First-principles data

HSE06 predicts that the (11-20) surface of Sr2Ca4La in P3m1 (5.8 Å film) has a calculated energy gap of 0.00 eV.

r2SCAN gives W at the Ge position in Ge2N2O in #8 (1/12 substitution) (remark: doubtful: two programs disagree under PBEsol) a maximum spin magnetic moment on a single atom of 0.836 μB.

PBEsol gives O at the N position (site 2 of 2) in B5N4P in #44 (1/20 substitution) a density of states N(E) averaged over approximately EF ± 0.4 eV of 0.047 states/eV per atom.

r2SCAN predicts that ordered CsTiTe1.5Se0.5 in #1 (remark: doubtful) has a direction-averaged hole mass mh (harmonic mean) of 4.273 m_e.

r2SCAN+D3(BJ) predicts that a nanosheet of TaPt2S3Se3 in #8 (layer count 1) has a density of states N(E) averaged over approximately EF ± 0.2 eV of 0.362 states/eV per atom.

r2SCAN predicts that the (10-10) surface of Sc6RuP2 in P-62m (12.4 Å film) has a density of states N(E) averaged over approximately EF ± 0.2 eV of 0.966 states/eV per atom.

CAM-B3LYP predicts that Hf2TiGeO8 in Pmmm has a calculated maximum bandgap in the neighbourhood of the Fermi energy of 6.690 eV and a calculated E_gap (HOMO-LUMO) of 6.690 eV.

r2SCAN+D3(BJ) gives AsNbO4 in #2 an enthalpy of formation of -2.18 eV per atom.

r2SCAN+rVV10 predicts that N at the O position in Y3ScO in #166 (1/7 substitution) has a density of states N(E) averaged over approximately EF ± 0.4 eV of 1.175 states/eV per atom.

PBEsol gives TiSi2C3 in #156 a cell volume per atom of 11.2 Å3/atom.

r2SCAN predicts that Y2Pd4CuGa3 in #115 has a density of states N(E) averaged over approximately EF ± 0.4 eV of 0.508 states/eV per atom.

HSE06 gives the (100) face of AuIn8 in #139 (14.7 Å thick layer) (remark: doubtful: it includes the strain energy of another functional's geometry) a surface energy of 0.42 J/m².

PBEsol predicts that Ag at the Zn position (next to 4 S) in Zn6S5Se in #21 (1/12 substitution) has a calculated maximum bandgap in the neighbourhood of the Fermi energy of 1.586 eV and a calculated E_gap (HOMO-LUMO) of 0.000 eV.

PBEsol predicts that the (010) surface of AuAg4Al in Cmmm (12.5 Å film) has a density of states N(E) averaged over approximately EF ± 0.2 eV of 0.303 states/eV per atom.

HSE06 gives the (110) surface of Y4Ag3Zn in P4/mmm (7.5 Å film) (remark: doubtful) a density of states N(E) averaged over approximately EF ± 0.2 eV of 0.728 states/eV per atom.

HSE06 predicts that Fe2CoNi3 in #65 has a calculated energy gap of 0.00 eV.

HSE06 gives the (100) surface of CuO in I4/m (10.3 Å film) a vacuum work function of 4.87 eV. As measured, CuO (tenorite, C2/c) has a work function of 5.3 eV.

r2SCAN gives a neutral missing Pt atom in PtAl4Si in #166 (24-atom supercell, referenced to the pure elements) an E_f of 4.42 eV.

SevenNet-0 (machine-learned potential) gives the (110) face of Ti2Ag3 in #129 (9.4 Å thick layer) a surface energy of 1.01 J/m².

PET-OMat-S (machine-learned potential) predicts that ordered GaP0.2As0.6Sb0.2 in #160 (remark: without LO-TO splitting) has a maximum zone-center phonon frequency (no LO-TO splitting) of 334 cm^-1.

r2SCAN gives a (110) slab of PtGe2 (thickness ≈ 11 Å, Ir substituted for the outermost Pt) a vacuum work function of 4.79 eV.

TM gives the (100) face of LaCuAuGe2 in #119 (8.5 Å thick layer) a density of states N(E) averaged over approximately EF ± 0.2 eV of 0.449 states/eV per atom.

r2SCAN+rVV10+SOC predicts that Ti substituting for Ir in Cr3Ir in Pm-3n (1 in 8) has a density of states N(E) averaged over approximately EF ± 0.4 eV of 1.181 states/eV per atom.

HSE06 gives Fe substituting for Ni in Pt3Ni2CuAl6 in P2/m (1 in 4) (remark: doubtful) a substitution energy E_sub of 0.96 eV.

r2SCAN gives La8GeSe4S3 in #166 a density of states N(E) averaged over approximately EF ± 0.4 eV of 0.483 states/eV per atom.

PBEsol+DMFT gives NaAgV2O4F4 in #13 a largest persistent d-electron local moment in the paramagnet of 0.066 μB and a largest instantaneous d-electron local moment of 1.439 μB.

HSE06 predicts that the (11-20) surface of TiSe in P-6m2 (10.1 Å film) has a calculated energy gap of 0.00 eV.

LDA gives Pb substituting for Ir (site 4 of 4) in monoclinic BaIrO3 in C2/m (1 in 6) a density of states N(E) averaged over approximately EF ± 0.4 eV of 0.455 states/eV per atom.

r2SCAN+SOC predicts that Ca2Pd6As3 in #189 has a density of states N(E) averaged over approximately EF ± 0.4 eV of 0.322 states/eV per atom.

r2SCAN predicts that K2Te5 in #12 has a unit-cell edge length a of 11.29 Å, a unit-cell edge length b of 9.076 Å and a lattice parameter c of 5.822 Å.

HSE06 predicts that MgPd2In in #123 has a density of states N(E) averaged over approximately EF ± 0.4 eV of 0.265 states/eV per atom.

PET-MAD-S 1.6 (machine-learned potential) predicts that YPdGa2 in #63 has a cell volume per atom of 18.3 Å3/atom.